Within rev-vdW-DF2, the reaction Hf(N(CH3)2)3(NH2)* → Hf(HN(CH3)2)(N(CH3)2)2(NH)* on Hf/N-terminated HfN(100) (remark: this method puts whole depositions too far uphill) is found to have a reaction energy E_rxn, non-interacting separate adsorbates of 0.46 eV.

Within RPBE//r²SCAN+rVV10, the reaction CH3* + H* → CH4(g) (recombinative desorption) at two bonded surface atoms (Ga-CH3 and As-H) on otherwise clean GaAs(110), strained by −3.0% in its plane (1.27 nm² cell) (remark: not checked against measurements) is found to have an energy of reaction to the separated products of -0.79 eV, an energy of reaction to the adsorbed products (desorption not included) of -0.65 eV and an energy of desorption of the gaseous product of -0.14 eV.

Within optB88-vdW//rev-vdW-DF2, W(C₂H₄)Cl₅* → WCl₅* + C₂H₄* on W(110) (remark: this method puts whole depositions too far uphill) is found to have a reaction energy E_rxn, non-interacting separate adsorbates of -3.31 eV.

Within optB88-vdW//rev-vdW-DF2, the dissociation of adsorbed SiFI₂ into adsorbed SiFI and I on Ni/Si-terminated NiSi(010) (b < a < c setting) (remark: not checked against measurements) is found to have a reaction energy E_rxn, non-interacting separate adsorbates of -0.82 eV.

Within PBE0-D3(BJ) on r²SCAN+rVV10 geometries, the reaction Zn-O + H2S → Zn-SH + H-O of one molecule with one Zn-O bond in a-InGaZnO₄ (at one 2 Å bond picked for a low transition state, with the attacked Zn bonded to 4 O, and the leaving O to 1 Ga, 2 Zn and 1 In at angles of 111°, 120° and 122° to the bond) (remark: the same calculation in r2SCAN+rVV10 missed its lab check on reaction energies; a learned potential made the glass; other bonds change too; the search is unsure in glasses with a metal; the molecule falls apart with next to no barrier) is found to have a reaction energy relative to the gas-phase molecule and the pristine glass (negative = exothermic) of 0.19 eV.

the reaction NH3* → NH2* + H* on Ru(0001) precovered with 1.3 cod per nm² (1.59 nm² cell, cod: 1,5-cyclooctadiene) was studied in rev-vdW-DF2 (remark: not checked against measurements), where its reaction energy E_rxn, non-interacting separate adsorbates equals -0.25 eV.

the elementary step CH₃C(O)CHC(CH₂)O* + * → CH₂C(O)CHC(CH₂)O* + H* on Ir(100) was studied in RPBE//rev-vdW-DF2 (remark: not checked against measurements), where its reaction energy E_rxn, non-interacting separate adsorbates equals -0.36 eV.

Cl transfer to the surface (SiH₃Cl* → SiH₃* + Cl*) on the Si-terminated Mo₃Si(110) slab with a preadsorbed I layer of 5.9 atoms nm⁻² (simulation cell of 1.35 nm² in the surface plane) was studied in rev-vdW-DF2 (remark: not checked against measurements; an adsorbed state may be short-lived), where its reaction energy E_rxn, non-interacting separate adsorbates equals 1.04 eV.

The reaction Si-C + HCl → Si-Cl + H-C of one molecule with one Si-C bond in amorphous SiOCN with 11 at.% H (Si₄₀O₄₀N₁₈C₁₀H₁₄ model) (at one 1.98 Å bond picked for a low product, with the attacked Si bonded to 2 O, 1 N and 1 C, and the leaving C to 2 H and 2 Si at angles of 97°, 109° and 140° to the bond) was studied in r²SCAN+rVV10 (remark: this method missed its lab check on reaction energies; the glass is a bond-switching model), where its reaction energy relative to the gas-phase molecule and the pristine glass (negative = exothermic) equals -2.77 eV.

CH₃OH* dissociation to CH₂OH* and H* on Rh(211) with 1.7 preadsorbed methylcyclopentadienyl groups per nm² (simulation cell of 1.78 nm² in the surface plane) was studied in r²SCAN+rVV10//rev-vdW-DF2 (remark: not checked against measurements; the layer has a lower arrangement that the search missed; the slab's lower magnetic state isn't used), where its reaction energy E_rxn, non-interacting separate adsorbates equals -0.45 eV.

The etch step (*Ge)2GeH2 + H(g) → (*Ge)GeH3 + *Ge• (H• breaking the Ge-Ge back bond; once the site has reacted with 1 H2) on Ge(100)-(2×1), with one H on each dimer atom (1.28 nm² cell) was studied in HSE06-D3(BJ)//r²SCAN+rVV10 with a ωB97M-V cluster correction (remark: not checked against measurements), where its energy change on forming the product from the separated reactants equals -1.10 eV.

Within r²SCAN+rVV10//rev-vdW-DF2, the step TaCl* → Ta* + Cl* on the Si-terminated TaSi₂(101̄2) surface with a Cl precoverage of 5.2 nm⁻² (simulation cell of 1.53 nm² in the surface plane) (remark: this method puts whole depositions too far uphill; the layer rearranges into a higher form than its reference, and a lower one may exist; the surface itself rearranges) is found to have a reaction energy E_rxn, non-interacting separate adsorbates of 1.82 eV.

the reaction Ti(CH2)(CH3)Cp2* → Ti(CH3)Cp2* + CH2* on Si-terminated TiSi(210) (axes b < c < a) was studied in r²SCAN+rVV10//rev-vdW-DF2 (remark: this method puts whole depositions too far uphill), where its reaction energy E_rxn, non-interacting separate adsorbates equals -0.09 eV.

Within r²SCAN+rVV10, the etch step (*C)2(*CH)CH + I(g) → (*C)2(*CH)C• + HI(g) (I• taking H) on hydrogen-terminated diamond(100) (2×1), a single H on every dimer atom (lateral cell area of 1.01 nm²) (remark: not checked against measurements; without the halogen atom's spin-orbit coupling) is found to have an E_rxn, isolated reactants to isolated products of 1.15 eV.

Within optB88-vdW//rev-vdW-DF2, the SiCl₄* → SiCl₃* + Cl* step on ZrSi₂(021) with Si termination and axes c < a < b (remark: not checked against measurements) is found to have a reaction energy E_rxn, non-interacting separate adsorbates of -1.61 eV.

the reaction H2* + Br* → HBr* + H* on Mo/Si-terminated tetragonal MoSi2(110) was studied in optB88-vdW//rev-vdW-DF2 (remark: not checked against measurements), where its reaction energy E_rxn, non-interacting separate adsorbates equals 1.40 eV.

The reaction La-O + HBr → La-Br + H-O of one molecule with one La-O bond in a-LaAlO₃ (mean value for 3 representative bonds) was studied in r²SCAN on r²SCAN+rVV10 geometries (remark: the same calculation in r2SCAN+rVV10 missed its lab check on reaction energies; a learned potential made the glass; the search is unsure in glasses with a metal; at some sites the attacked bond doesn't fully break; at some sites it includes a lasting rearrangement of the glass), where its reaction energy relative to the gas-phase molecule and the pristine glass (negative = exothermic) equals 0.91 eV.

adsorbed Al(CH₃)I₂ → adsorbed Al(CH₃)I + adsorbed I on θ-CuAl₂(101) with Al/Cu termination was studied in optB88-vdW//rev-vdW-DF2 (remark: this method puts whole depositions too far uphill), where its reaction energy E_rxn, non-interacting separate adsorbates equals -0.12 eV.

Within optB88-vdW//rev-vdW-DF2, the reaction AlHCl* → AlCl* + H* on Al-terminated D023-ZrAl₃(110) (remark: this method puts whole depositions too far uphill) is found to have a reaction energy E_rxn, non-interacting separate adsorbates of 0.14 eV.

Within HSE06-D3(BJ)//r²SCAN+rVV10, the reaction F* + H* → HF(g) (recombinative desorption) at an adatom and the nearest rest atom (Si-F and Si-H) on otherwise clean adatom-reconstructed Si(111)-2×2 surface (1.54 nm² slab cell) (remark: not checked against measurements) is found to have an energy of reaction to the separated products of 2.89 eV, an energy of reaction to the adsorbed products (desorption not included) of 2.50 eV and an energy of desorption of the gaseous product of 0.39 eV.

Within RPBE//r²SCAN+rVV10, the reaction CH3* + H* → CH2* + H2(g) (elimination from an adsorbed fragment; the group's H leaves with the other site's H) at two neighbouring top atoms (In-CH3 and In-H) on otherwise hydrogen-covered InN(0001) surface (three-quarters of the surface atoms H-terminated, A = 1.30 nm² per cell) (remark: not checked against measurements) is found to have an energy of reaction to the separated products of 1.37 eV, an energy change of reaction to the separated products at the most favorable site identified of 1.29 eV, an energy of reaction to the adsorbed products (desorption not included) of 1.41 eV and an energy of desorption of the gaseous product of -0.05 eV.

Within RPBE//rev-vdW-DF2, the reaction N2H4* → 2 NH2* on Mo(110) precovered with 1.8 CH2CHCHCH2 per nm² (1.12 nm² cell) (remark: not checked against measurements; the layer has a lower arrangement that the search missed) is found to have a reaction energy E_rxn, non-interacting separate adsorbates of -2.87 eV.

the reaction Ti(CH3CH(CH2)O)(CH3CH(CH3)O)3* → Ti(CH3CH(CH3)O)3* + CH3CH(CH2)O* on Si/Ti-terminated C54-TiSi2(131) (axes a < b < c) was studied in optB88-vdW//rev-vdW-DF2 (remark: this method puts whole depositions too far uphill), where its reaction energy E_rxn, non-interacting separate adsorbates equals -1.38 eV.

Within rev-vdW-DF2, H loss from cyclic C(CH)CCHCHCH* to cyclic C(CH)CCCHCH* and adsorbed H on Al-terminated Ni₂Al₃(101̄1) (remark: not checked against measurements) is found to have a reaction energy E_rxn, non-interacting separate adsorbates of 0.02 eV.